LiNbO3-type FeScO3 / DFT-HSE06 / energy of formation: -2.72 eV per atom
Na2 O6 Sn1 Te1 (P21/c, monoclinic), (111) surface / DFT-r2SCAN / surface energy: 1.43 J/m²